Compound, Case, Functional, Result
water-solvated SiH(SiH3)2-GeH3, "reactant, before attack at the bond written as a dash", B3LYP-D4/C-PCM, Si-Ge bond distance (bond to the leaving group) 2.394 Å
TS3 structure on the aqueous-phase pathway for Si–Ge scission of SiH(GeH3)(OH)-GeH3 (a molecular model of SiGe) by the OH⁻ anion, "3 further explicit waters, etchant at 1 mol/L, associative path; at this point: H transfer", B3LYP-D4/C-PCM, Si-Ge bond distance (bond to the leaving group) 4.118 Å; magnitude of the unstable-mode frequency 1417 cm⁻¹